DFT results

Pb3(AsO4)2 (R-3m), (10-14) surface, ending in O over 2 O, As and Pb, from the bulk band edges; r²SCAN; EA 3.8 eV
wurtz-stannite AgCd2GaS4, cadmium on the silver site (Cd_Ag), in the growth regime where the defect forms most readily; r2SCAN with HSE06 band edges (remark: further charges may be stable); defect formation energy ΔH_D,q (q = +1, E_F = E_V) -1.28 eV; defect formation energy ΔH_D,q (q = 0, E_F = E_V) 0.91 eV
orthorhombic perovskite SrZrO3 (Pnma), zirconium interstitial (Zr_i); DD-RSH-CAM (remark: further charges may be stable); charge-state transition level (4+/2+) referenced to the VBM 5.04 eV; charge-state transition level (4+/2+) under the CBM 1.55 eV; charge-state transition level (2+/1+) referenced to the VBM 5.46 eV; charge-state transition level (2+/1+) under the CBM 1.13 eV; charge-state transition level (1+/0) referenced to the VBM 6.03 eV; charge-state transition level (1+/0) under the CBM 0.56 eV
Zr0.5Ti0.5N (Fm-3m), disordered solid solution; r²SCAN; atomic volume 11 Å^3/atom
chernovite-(Y) (YAsO4), (110)-oriented surface, outermost layer 2 O, subsurface YAs; r²SCAN; occupied surface-state level above the bulk VBM 0.44 eV; direction-averaged surface stress (tensile positive) 1.8 N/m
scheelite-type ZrSiO4, zirconium on the silicon site (Zr_Si); r2SCAN with HSE06 band edges; charge-state transition level (1+/0) referenced to the VBM 0.71 eV; charge-state transition level (1+/0) under the CBM 5.27 eV
monoclinic Fe2O(SO4)2 (C2/m), (11-1)-oriented surface, outermost layer O (out of OS), subsurface O, S (out of OS) and O; r2SCAN+U; occupied surface-state level above the bulk VBM 0.41 eV; unoccupied surface-state position below the conduction band edge 0.12 eV; direction-averaged surface stress (tensile positive) 0.7 N/m
monoclinic CaLaGa3S7 (P21), magnesium substitutional on gallium (Mg_Ga), site 2a: 0.51 0.15 0.76; r2SCAN with HSE06 band edges; zero-phonon line energy E_ZPL for capture of an electron by the defect with charge 0 2.46 eV; d_FC (electron capture, initial charge state 0) 0.75 eV; ⟨ħω⟩ (e⁻ capture, initial q = 0) 26 meV; S (Huang–Rhys, lower bound) for e⁻ capture at q = 0 29.3; classical activation energy for non-radiative electron capture by a centre of charge 0 0.98 eV; PL peak position for radiative electron capture by the 0 charge state 1.71 eV
monoclinic HfO2 (P21/c), indium-tin pair (In_Hf–Sn_Hf); PBE0; binding energy E_b ((In_Hf–Sn_Hf)× from In_Hf× + Sn_Hf×, energy released on pairing) 0.05 eV; binding energy E_b ((In_Hf–Sn_Hf)′ from In_Hf′ + Sn_Hf×, energy released on pairing) 0.06 eV; binding energy E_b ((In_Hf–Sn_Hf)′′′ from In_Hf′ + Sn_Hf′′, energy released on pairing) -0.22 eV
pyrite-type GeN2 (Pa-3), sulfur substitutional on nitrogen (S_N), in equilibrium with the host's decomposition products; r2SCAN with HSE06 band edges (remark: further charges may be stable); defect formation energy ΔH_D,q (q = +1, E_F = E_V) 2.08 eV
tetragonal ordered InSb0.5P0.5 (I-42d), (001)-oriented surface, outermost layer a half layer of In, subsurface SbP; r2SCAN+rVV10; surface energy γ 0.8 J m⁻²
tetragonal Ca3Cu2O4Br2 (I4/mmm); r2SCAN+rVV10; monolayer thickness t (top to bottom atomic plane) 9.06 angstrom; layer strain upon isolation from the bulk -0.2 %; d_interlayer (bulk) 11.71 angstrom; d_min (interlayer, atom to atom) 3.83 angstrom
half-Heusler TiPtGe, vacancy-mediated germanium self-diffusion, path: the easiest; HSE06 on a learned potential's paths; diffusion barrier along a path using only the mobile ion's own lattice sites 3.48 eV
bixbyite In2O3 (Ia-3), vacancy of In next to interstitial F; HSE (remark: v_In–F_i(0) can rearrange into a lower defect; the host may rearrange around v_In–F_i(0); v_In–F_i can rearrange into a lower defect); metastable charge-state transition level (0/1-) referenced to the VBM 2.05 eV; metastable charge-state transition level (0/1-) under the CBM 0.55 eV
orthorhombic La3SbS6 (Cmc21), tin substitutional on antimony (Sn_Sb); DD-RSH-CAM; charge-state transition level (1+/1-) referenced to the VBM 1.15 eV; charge-state transition level (1+/1-) under the CBM 1.03 eV
triclinic NaCuZr2F11 (P-1), (010)-oriented surface, outermost layer F, subsurface NaF and F, from the bulk band edges; r²SCAN; E_vac − E_VBM 6.4 eV